Calculated properties

1. bare (110)-oriented GaAs surface, recoil ejection of As from the surface, kick 50° from the outward normal at a random open azimuth to the As atom, which has 3 As-Ga bonds to the surface and is outermost, 1.35 nm² cell at 0 K, one trajectory after a recoil of 10.06 eV: r²SCAN molecular dynamics force pulling the As back (at 139.68 fs) 0.65 eV/Å, force pulling the As back (at 175.7 fs) 0.30 eV/Å